Compound & Space group & Functional & Result \\
\hline
Sr3CaRhO6 & R-3c & r2SCAN & net moment 0.09 μB/atom \\
o-MgB$_{12}$C$_2$ & - & r2SCANh & volume 7.2 Å³/atom \\
Mn$_2$Fe$_5$ & P$\bar{1}$ & PBEsol+DMFT at 600 K with a fixed double counting, paramagnetic & paramagnet's gap by DMFT 0.0 eV; largest instantaneous local moment along one axis by DMFT 3.39 μB; paramagnet's largest lasting local moment along one axis by DMFT 3.10 μB \\
Sr$_2$O(CN$_2$) & C2/c & HSE06 & calculated least direct gap 4.71 eV \\
Bi$_2$(SeO$_3$)$_2$(SeO$_4$) & C2/c & HSE06 & calculated least direct gap 5.10 eV \\
ZrNb$_2$C$_2$ & Immm & r2SCAN & bulk modulus 204 GPa \\
GdNi$_7$O$_{12}$ & Im$\bar{3}$ & r2SCAN & volume 9.2 Å³/atom \\
BaSrNBr (10$\bar{1}$7) & R3m & r2SCAN & surface energy 0.42 J/m2 \\